Computed values

## Ru<sub>2</sub>Si (ruthenium silicide) (C2/m, monoclinic), (001) facet, 16.2 Å film
HSE12s results
density of states within about 0.2 eV of the Fermi level: 0.425 states/eV per atom

## MgTi<sub>2</sub>Mo intermetallic (P4/mmm, tetragonal)
DFT-HSE06 results
density of states within about 0.2 eV of the Fermi level: 0.567 states/eV per atom
mean Fermi velocity: 3.449 10⁵ m/s

## Ti<sub>2</sub>W<sub>2</sub>C<sub>3</sub> (titanium tungsten carbide) (C2/m, monoclinic), (001) facet, 15.4 Å film
SOGGA results
density of states within about 0.2 eV of the Fermi level: 0.457 states/eV per atom

## Ba<sub>3</sub>IrO<sub>7</sub> (barium iridium oxide) (P4/mbm, tetragonal), (100) facet, 7.8 Å film
DFT-r2SCAN results
density of states within about 0.2 eV of the Fermi level: 0.412 states/eV per atom
spin polarisation near the Fermi level: 97.47 %

## HfCu<sub>4</sub>Zn<sub>4</sub> intermetallic (I4/mmm, tetragonal)
DFT-r2SCAN results
density of states within about 0.2 eV of the Fermi level: 0.289 states/eV per atom

## FePd<sub>2</sub>Au intermetallic (P4/mmm, tetragonal), (110) facet, 5.9 Å film
DFT-r2SCAN results
density of states within about 0.2 eV of the Fermi level: 0.498 states/eV per atom
spin polarisation near the Fermi level: -43.92 %
largest spin moment on one atom: 3.574 μB

## Ca3Pd2Ag (P4/mmm), (110) surface, 5.0 Å film
DFT-PBEsol results
density of states within about 0.2 eV of the Fermi level: 0.410 states/eV per atom

## Ti<sub>2</sub>Mo intermetallic (I4/mmm, tetragonal)
DFT-r2SCAN results
density of states within about 0.2 eV of the Fermi level: 1.530 states/eV per atom
mean Fermi velocity: 2.743 10⁵ m/s

## Ir<sub>2</sub>Pd<sub>3</sub> intermetallic (R-3m, rhombohedral)
DFT-HSE06 results
density of states within about 0.2 eV of the Fermi level: 0.951 states/eV per atom

## TiNb (P4/nmm)
DFT-PBEsol results
density of states within about 0.2 eV of the Fermi level: 1.675 states/eV per atom
mean Fermi velocity: 3.274 10⁵ m/s

## MoIr intermetallic (P4/mmm, tetragonal), (110) facet, 7.7 Å film
SCAN+rVV10 results
density of states within about 0.2 eV of the Fermi level: 0.904 states/eV per atom

## Pd6Cu2Ge (C2/m), (100) surface, 8.0 Å film
DFT-r2SCAN results
remark: doubtful
density of states within about 0.2 eV of the Fermi level: 0.566 states/eV per atom

## Ag<sub>7</sub>Cu<sub>3</sub> intermetallic (P4mm, tetragonal), (110) facet, 8.0 Å film
DFT-PBEsol results
remark: doubtful
density of states within about 0.2 eV of the Fermi level: 0.271 states/eV per atom

## RhPt<sub>4</sub>Al<sub>5</sub> intermetallic (P4/m, tetragonal), (110) facet, 9.5 Å film
DFT-PBEsol results
density of states within about 0.2 eV of the Fermi level: 0.450 states/eV per atom

## WNi<sub>8</sub> intermetallic (I4/mmm, tetragonal)
DFT-r2SCAN results
density of states within about 0.2 eV of the Fermi level: 1.169 states/eV per atom

## TaRhP (tantalum rhodium phosphide) (Pnma, orthorhombic), (010) facet, 5.6 Å film
rev-vdW-DF2 results
density of states within about 0.2 eV of the Fermi level: 0.706 states/eV per atom

## TaRh (P4/nmm), (001) surface, 17.9 Å film
DFT-HSE06 results
density of states within about 0.2 eV of the Fermi level: 0.680 states/eV per atom

## TaSn<sub>2</sub> intermetallic (I4/mcm, tetragonal), (101) facet, 10.8 Å film
MS-PBEl results
density of states within about 0.2 eV of the Fermi level: 0.571 states/eV per atom

## TiMnRuAl (F-43m)
DFT-r2SCAN results
density of states within about 0.2 eV of the Fermi level: 0.921 states/eV per atom
mean Fermi velocity: 1.895 10⁵ m/s
spin polarisation near the Fermi level: -86.18 %
largest spin moment on one atom: 2.579 μB

## Fe<sub>2</sub>CoAl intermetallic (F-43m, cubic), (110) facet, 9.9 Å film
optB88-vdW results
density of states within about 0.2 eV of the Fermi level: 0.903 states/eV per atom
spin polarisation near the Fermi level: -43.81 %
largest spin moment on one atom: 2.584 μB

## Ba<sub>3</sub>Au<sub>4</sub>Cu<sub>2</sub> intermetallic (C2/m, monoclinic), (010) facet, 6.9 Å film
DFT-HSE06 results
density of states within about 0.2 eV of the Fermi level: 0.292 states/eV per atom

## YHfN<sub>2</sub> (yttrium hafnium nitride) (R-3m, rhombohedral)
DFT-PBEsol results
density of states within about 0.2 eV of the Fermi level: 0.216 states/eV per atom
mean Fermi velocity: 8.988 10⁵ m/s
shear modulus (Hill average): 164.6 GPa
Young's modulus (Hill average): 397.2 GPa
elastic constant C11: 435.3 GPa
elastic constant C12: 107.8 GPa

## Nb<sub>4</sub>CrN<sub>5</sub> (niobium chromium nitride) (I4/m, tetragonal), (110) facet, 9.7 Å film
v2-sregTM results
density of states within about 0.2 eV of the Fermi level: 0.443 states/eV per atom
spin polarisation near the Fermi level: 5.71 %
largest spin moment on one atom: 2.459 μB

## Mg<sub>3</sub>Ga<sub>2</sub>Al intermetallic, (010) surface slab, about 7 Å thick ({001} on the underlying tetragonal axes), with Ag for the outermost Mg
PBEsol+D3(BJ) results
density of states within about 0.2 eV of the Fermi level: 0.466 states/eV per atom